Computed values

## Nb4P3N (R3m)
r2SCAN+rVV10 results
mass per unit volume: 6.84 g/cc
signed distance to the hull of all other phases (positive above): 93 meV per atom
E_coh: 6.42 eV/atom
density of states at the Fermi level: 0.24 per eV per atom